Calculated properties

[DFT (PBEsol)] supported Cu_6 cluster on a single layer of MoTe₂, putative global minimum, unreacted with the surface (remark: the same calculation in r2SCAN+rVV10 missed its lab check; the program warned about an electronic state): energy to detach one atom as an isolated adatom = 1.87 eV
[RPBE] Sn_6 cluster on the clean TiN(100) surface, putative global minimum, unreacted with the surface (remark: the same calculation in r2SCAN+rVV10 missed its lab check; a larger cell may hold a lower, longer shape; the program warned about an electronic state): energy to detach one atom as an isolated adatom = 0.26 eV
[DFT (PBEsol)] 3-atom platinum nucleus on the clean distorted cubic TaN(100) surface, putative global minimum, unreacted with the surface (remark: the same calculation in r2SCAN+rVV10 missed its lab check; rests on an intact structure that is metastable against reacting with the surface; a soft, vacancy-free slab, unlike the real crystal): energy to detach one atom as an isolated adatom = 1.03 eV
[r2SCAN+rVV10] Ni_4 on clean β-Mo₂N(001), putative global minimum, unreacted with the surface (remark: this method missed its lab check; rests on an intact structure that is metastable against reacting with the surface; the slab's magnetism may be an artefact): energy to detach one atom as an isolated adatom = 0.34 eV
[r2SCAN+rVV10] a 4-atom Rh cluster on bare α-MoO3(010), lowest form found, unreacted with the surface (remark: this method missed its lab check; may include a change of the surface itself; an atom lies within the surface): energy to detach one atom as an isolated adatom = 0.76 eV
[r2SCAN+rVV10] Ta_5 cluster on a 1T-HfS₂ monolayer, putative global minimum, unreacted with the surface (remark: this method missed its lab check; rests on an intact structure that is metastable against reacting with the surface; the program warned about an electronic state): energy to detach one atom as an isolated adatom = 1.52 eV
[r2SCAN+rVV10] a 4-atom Ti cluster on a free monolayer of MoS2, with one top S in 16 missing, lowest form found, unreacted with the surface (remark: this method missed its lab check; each separated part has a vacancy of its own; rests on an intact structure that is metastable against reacting with the surface; the program warned about an electronic state; the flat form isn't level): energy to detach one atom as an isolated adatom = -1.22 eV
[r2SCAN+rVV10] a 3-atom Ni cluster on hydroxylated α-Al2O3(0001), with 15.3 bridging OH per nm², lowest form found, unreacted with the surface (remark: this method missed its lab check; may include a change of the surface itself): energy to detach one atom as an isolated adatom = 1.32 eV
[DFT (PBEsol)] cluster of 4 molybdenum atoms on the (101) face of α-cristobalite SiO₂ bearing 4.9 NH₂ groups per square nanometer, putative global minimum, unreacted with the surface (remark: the same calculation in r2SCAN+rVV10 missed its lab check; may include a change of the surface itself; rests on an intact structure that is metastable against reacting with the surface; the program warned about an electronic state; the surface is metastable, as it has a lower form): energy to detach one atom as an isolated adatom = 4.94 eV
[RPBE] Ti_6 cluster on the clean TiC(100) surface, putative global minimum, unreacted with the surface (remark: the same calculation in r2SCAN+rVV10 missed its lab check; a larger cell may hold a lower, longer shape; rests on an intact structure that is metastable against reacting with the surface; the program warned about an electronic state): energy to detach one atom as an isolated adatom = 0.68 eV
[rev-vdW-DF2] Ag_6 cluster on the clean InP(110) surface, putative global minimum, unreacted with the surface (remark: the same calculation in r2SCAN+rVV10 missed its lab check; may include a change of the surface itself; a larger cell may hold a lower, longer shape; rests on an intact structure that is metastable against reacting with the surface): energy to detach one atom as an isolated adatom = 0.62 eV
[DFT (PBEsol)] a 6-atom Ag cluster on Si(111), with one CH3 on each top Si atom, lowest form found, unreacted with the surface (remark: the same calculation in r2SCAN+rVV10 missed its lab check; the program warned about an electronic state): energy to detach one atom as an isolated adatom = 2.45 eV
[DFT (PBEsol)] a 6-atom Mo cluster on monolayer WS2, lowest form found, unreacted with the surface (remark: the same calculation in r2SCAN+rVV10 missed its lab check; rests on an intact structure that is metastable against reacting with the surface): energy to detach one atom as an isolated adatom = 4.42 eV
[DFT (PBEsol)] 3-atom titanium cluster on the (0001) surface of titanium, putative global minimum, unreacted with the surface (remark: the same calculation in r2SCAN+rVV10 missed its lab check; includes a change of the slab's own moment; the program warned about an electronic state; the slab's magnetism may be an artefact): energy to detach one atom as an isolated adatom = 0.93 eV
[r2SCAN+rVV10] a 6-atom Bi cluster on Mo(110), lowest form found, unreacted with the surface (remark: this method missed its lab check; a larger cell may hold a lower, longer shape): energy to detach one atom as an isolated adatom = 0.16 eV
[rev-vdW-DF2] a 6-atom Ru cluster on graphene, lowest form found, unreacted with the surface (remark: the same calculation in r2SCAN+rVV10 missed its lab check; the program warned about an electronic state): energy to detach one atom as an isolated adatom = 2.98 eV